First-principles data

## Ir2Si/Ge(110) Schottky junction
r²SCAN results
specific interface energy γi: 1.25 J m⁻²

## TiSi2/CdSe(0001) Schottky junction
r²SCAN results
specific interface energy γi: 0.719 J m⁻²

## Li on AlP(001)
r²SCAN results
specific interface energy γi: -1.59 J m⁻²

## Mo on CdSe(10-10)
r²SCAN results
specific interface energy γi: 1.16 J m⁻²

## RhGe/AlAs(001) Schottky junction
r²SCAN results
specific interface energy γi: 0.973 J m⁻²

## Tl/BeTe(001) Schottky junction
r²SCAN results
specific interface energy γi: 0.172 J m⁻²

## TiAl/ZnTe(001) Schottky junction
r²SCAN results
specific interface energy γi: 0.730 J m⁻²

## Na/InP(001) Schottky junction
r²SCAN results
specific interface energy γi: -0.643 J m⁻²

## PtGe2/GaSb(001) Schottky junction
r²SCAN results
specific interface energy γi: 0.373 J m⁻²

## In/InAs(110) Schottky junction
r²SCAN results
specific interface energy γi: 0.377 J m⁻²

## TaSi2/BP(001) Schottky junction
r²SCAN results
specific interface energy γi: 1.92 J m⁻²

## Rh2Si on BeTe(001)
r²SCAN results
specific interface energy γi: 1.35 J m⁻²

## Be/Si(001) Schottky junction
r²SCAN results
specific interface energy γi: 1.56 J m⁻²

## TiN/InAs(110) Schottky junction
r²SCAN results
specific interface energy γi: 1.85 J m⁻²

## Y3Ge5 on GaAs(001)
r²SCAN results
specific interface energy γi: -0.236 J m⁻²

## Sr on Si(111)
r²SCAN results
specific interface energy γi: -0.752 J m⁻²